Simulation summary

r²SCAN+rVV10 run on Pd3IrTe8 (C2/m) finished: Fermi-level density of states = 0.31 per eV per atom
r²SCAN run on LaNiAuAl5 (Imm2) finished: Fermi-level density of states = 0.29 per eV per atom
r²SCAN run on Ca6Zn5Sn (Immm) finished: Fermi-level density of states = 0.51 per eV per atom
r²SCAN run on Ti2Ni3Al (Cmmm) finished: Fermi-level density of states = 0.64 per eV per atom
r²SCAN run on Hf4Ti2C3Sb3 (C2/c) finished: Fermi-level density of states = 0.49 per eV per atom
r²SCAN run on Ti3NbC2 (R-3m) finished: Fermi-level density of states = 0.74 per eV per atom
r²SCAN run on PtCuAuZn (Pmmm) finished: Fermi-level density of states = 0.19 per eV per atom
r²SCAN run on ordered Ta0.5Nb0.5NiB (Amm2) finished: Fermi-level density of states = 0.37 per eV per atom